Relaxed structures from a DFT study of these cases:
- a layer of atomic O on the Pt(111) surface; 10.6 O atoms/nm²
- subsurface interstitial O under the Pt(111) surface
- inward diffusion of O at the Pt(111) surface
- outward diffusion of O at the Pt(111) surface
- the transition state for diffusion of O into the Pt(111) surface

They can include metastable forms, forms that only their symmetry keeps from distorting, and reference structures, such as a clean host or a free molecule. Many lattices were held, and may come from another functional. Learned potentials proposed many of the starting structures, and made any amorphous part.

A slab (5 O and 42 Pt atoms), relaxed in rev-vdW-DF2 with the first 14 atoms held:
47
Lattice="7.3901 0 0 -3.695 6.4 0 0 0 24.9" pbc="T T F"
Pt 4.223 0.61 5.5
Pt -0.528 1.524 5.5
Pt 2.111 2.438 5.5
Pt 4.751 3.352 5.5
Pt 0 4.267 5.5
Pt 2.639 5.181 5.5
Pt -2.112 6.095 5.5
Pt 5.807 0.305 7.781
Pt 1.056 1.219 7.781
Pt 3.695 2.133 7.781
Pt -1.056 3.048 7.781
Pt 1.584 3.962 7.781
Pt 4.223 4.876 7.781
Pt -0.528 5.79 7.781
Pt 2.626 0.918 10.043
Pt 5.269 1.846 10.046
Pt 7.368 0.015 10.062
Pt 0.517 2.748 10.052
Pt 3.162 3.672 10.074
Pt -1.601 4.574 10.06
Pt 1.053 5.486 10.054
Pt 4.19 0.622 12.289
Pt -0.554 1.537 12.343
Pt 2.062 2.449 12.321
Pt -0.013 4.289 12.33
Pt -2.151 6.098 12.331
Pt 4.733 3.374 12.374
Pt 2.63 5.176 12.393
Pt 5.751 0.292 14.584
Pt 3.655 2.192 14.563
Pt -0.565 5.741 14.6
Pt 1.017 1.149 14.653
Pt -1.041 2.995 14.66
Pt 1.593 3.966 14.729
Pt 4.208 4.833 14.826
O 5.141 0.703 16.503
Pt 3.031 0.891 16.785
Pt 0.971 2.608 16.892
Pt -0.975 4.467 16.913
Pt -3.12 6.116 17.154
Pt 1.631 5.395 17.495
Pt 3.733 3.729 18.283
O 0.327 1.269 18.431
Pt 5.784 1.458 18.521
O 1.775 3.707 18.474
O 3.777 1.722 18.57
O -1.679 3.537 18.569

A slab (5 O and 42 Pt atoms), relaxed in rev-vdW-DF2 with the first 14 atoms held:
47
Lattice="7.3901 0 0 -3.695 6.4 0 0 0 24.9" pbc="T T F"
Pt 4.223 0.61 5.5
Pt -0.528 1.524 5.5
Pt 2.111 2.438 5.5
Pt 4.751 3.352 5.5
Pt 0 4.267 5.5
Pt 2.639 5.181 5.5
Pt -2.112 6.095 5.5
Pt 5.807 0.305 7.781
Pt 1.056 1.219 7.781
Pt 3.695 2.133 7.781
Pt -1.056 3.048 7.781
Pt 1.584 3.962 7.781
Pt 4.223 4.876 7.781
Pt -0.528 5.79 7.781
Pt 2.641 0.911 10.048
Pt 0.519 2.748 10.045
Pt -0.008 0.017 10.057
Pt 5.271 1.84 10.053
Pt 3.164 3.661 10.061
Pt -1.603 4.575 10.066
Pt 1.056 5.488 10.055
Pt 4.19 0.621 12.335
Pt -0.572 1.546 12.345
Pt 2.08 2.448 12.317
Pt -0.038 4.289 12.324
Pt 2.621 5.189 12.338
Pt -2.14 6.111 12.34
Pt 4.706 3.359 12.383
Pt 5.696 0.354 14.629
Pt 1.003 1.233 14.603
Pt -1.154 3.026 14.642
Pt 1.542 3.934 14.6
Pt 3.635 2.175 14.726
Pt 4.112 4.893 14.683
Pt -0.619 5.851 14.652
Pt 1.118 5.393 16.71
Pt 0.457 2.731 16.81
Pt -1.601 4.627 16.792
Pt 3.624 6.389 16.865
Pt 2.56 1.033 17.08
O 4.176 0.168 18.2
O -0.51 1.5 18.184
Pt 3.142 4.153 18.166
O 1.18 4.057 18.258
Pt 4.972 1.931 18.393
O -2.253 3.94 18.566
O 3.019 2.228 18.743

A slab (5 O and 42 Pt atoms), relaxed in rev-vdW-DF2 with the first 14 atoms held:
47
Lattice="7.3901 0 0 -3.695 6.4 0 0 0 24.9" pbc="T T F"
Pt 4.223 0.61 5.5
Pt -0.528 1.524 5.5
Pt 2.111 2.438 5.5
Pt 4.751 3.352 5.5
Pt 0 4.267 5.5
Pt 2.639 5.181 5.5
Pt -2.112 6.095 5.5
Pt 5.807 0.305 7.781
Pt 1.056 1.219 7.781
Pt 3.695 2.133 7.781
Pt -1.056 3.048 7.781
Pt 1.584 3.962 7.781
Pt 4.223 4.876 7.781
Pt -0.528 5.79 7.781
Pt 2.62 0.919 10.044
Pt 5.284 1.83 10.042
Pt 0.513 2.747 10.045
Pt 3.17 3.65 10.059
Pt -1.577 4.578 10.055
Pt 1.05 5.486 10.071
Pt 3.691 6.393 10.067
Pt 4.2 0.617 12.302
Pt -0.55 1.475 12.349
Pt 2.105 2.395 12.331
Pt 4.744 3.314 12.343
Pt 2.609 5.132 12.34
Pt -0.008 4.248 12.373
Pt -2.108 6.054 12.356
O 3.977 1.07 14.465
Pt 0.987 1.096 14.631
Pt -1.11 2.894 14.613
Pt 1.61 3.754 14.613
Pt 4.126 4.765 14.597
Pt 5.788 0.163 14.758
Pt -0.706 5.593 14.787
Pt 3.662 2.529 15.932
Pt 0.535 2.553 16.823
Pt -1.593 4.213 16.912
Pt 1.084 5.311 16.93
Pt 3.711 5.947 16.961
Pt 2.479 0.537 17.095
O -0.472 1.153 18.078
Pt 4.985 1.282 18.14
Pt 3.163 3.65 18.29
O 1.211 3.865 18.35
O 5.116 3.342 18.606
O 3.082 1.566 18.757

A slab (5 O and 42 Pt atoms), relaxed in rev-vdW-DF2 with the first 14 atoms held:
47
Lattice="7.3901 0 0 -3.695 6.4 0 0 0 24.9" pbc="T T F"
Pt 4.223 0.61 5.5
Pt -0.528 1.524 5.5
Pt 2.111 2.438 5.5
Pt 4.751 3.352 5.5
Pt 0 4.267 5.5
Pt 2.639 5.181 5.5
Pt -2.112 6.095 5.5
Pt 5.807 0.305 7.781
Pt 1.056 1.219 7.781
Pt 3.695 2.133 7.781
Pt -1.056 3.048 7.781
Pt 1.584 3.962 7.781
Pt 4.223 4.876 7.781
Pt -0.528 5.79 7.781
Pt 0.516 2.743 10.049
Pt -1.582 4.588 10.042
Pt 1.054 5.48 10.049
Pt 7.385 0.006 10.058
Pt 2.633 0.923 10.08
Pt 5.271 1.823 10.055
Pt 3.159 3.649 10.056
Pt -0.567 1.509 12.336
Pt 4.712 3.359 12.299
Pt -0.012 4.29 12.325
Pt 2.597 5.161 12.323
Pt 4.178 0.601 12.37
Pt 2.117 2.422 12.389
Pt -2.134 6.109 12.356
Pt -1.102 3.057 14.524
Pt 0.958 1.219 14.64
Pt 1.532 3.861 14.649
Pt 4.118 4.938 14.563
Pt 5.632 0.172 14.712
O 4.591 1.94 14.72
Pt -0.686 5.794 14.725
Pt 3.587 2.89 16.146
Pt 0.427 2.716 16.835
Pt -1.672 4.444 16.884
Pt 3.582 6.142 16.926
Pt 2.398 0.776 17.018
Pt 0.931 5.496 16.971
O -0.6 1.341 18.07
Pt 4.86 1.507 18.18
Pt 2.993 3.902 18.408
O 1.037 4.069 18.41
O 4.975 3.596 18.626
O 2.948 1.74 18.767
